According to r2SCAN, Al1 Ru1 [Pm-3m, cubic] (compressive loading in the [110] direction, uniaxial stress state) (remark: run without spin, though a magnetic state lies lower at the highest stress) has a true compressive stress (at 0.8% compressive strain) of 2.47 GPa, a true compressive stress (at 2% compressive strain) of 6.34 GPa, a true compressive stress (at 4% compressive strain) of 13.1 GPa, a true compressive stress (at 6% compressive strain) of 20.1 GPa, a true compressive stress (at 8% compressive strain) of 26.8 GPa and a true compressive stress (at 10% compressive strain) of 32.6 GPa.

At the RPBE level, Ta [Im-3m, cubic] (compressive loading in the [111] direction, uniaxial stress state) shows a true compressive stress (at 0.8% compressive strain) of 1.52 GPa, a true compressive stress (at 2% compressive strain) of 3.83 GPa, a true compressive stress (at 4% compressive strain) of 7.30 GPa, a true compressive stress (at 6% compressive strain) of 10.5 GPa and a true compressive stress (at 8% compressive strain) of 15.8 GPa.

At the PBEsol level, Mo [Im-3m, cubic] (compressive loading in the [110] direction, uniaxial stress state) shows a true compressive stress (at 0.8% compressive strain) of 2.55 GPa, a true compressive stress (at 2% compressive strain) of 6.38 GPa, a true compressive stress (at 4% compressive strain) of 12.6 GPa, a true compressive stress (at 6% compressive strain) of 19.4 GPa, a true compressive stress (at 8% compressive strain) of 25.5 GPa and a true compressive stress (at 10% compressive strain) of 30.6 GPa.